Simulation summary

Within r2SCAN meta-GGA, SrPdSn (P21/c) is found to have an atomic volume of 27 A^3/atom.

Within r2SCAN meta-GGA, TiRh2Zn (P4/mmm) is found to have an atomic volume of 14 A^3/atom.

Within r2SCAN meta-GGA, Zr3Ga7 (C2/m) is found to have an atomic volume of 17 A^3/atom.

Within r2SCAN meta-GGA, Nb6Mo5Ga (Immm) is found to have an atomic volume of 17 A^3/atom.

Within r2SCAN meta-GGA, NaAmMo2O8 (I-4) is found to have an atomic volume of 13 A^3/atom.

Within r2SCAN+rVV10, Ba2CuAgP2 (P-6m2) is found to have an atomic volume of 24 A^3/atom.

Within r2SCAN meta-GGA, K3SrNp2O9 (P-3m1) is found to have an atomic volume of 16 A^3/atom.

Y3MgO (Pm-3m) was studied in r2SCAN meta-GGA, where its atomic volume equals 23 A^3/atom.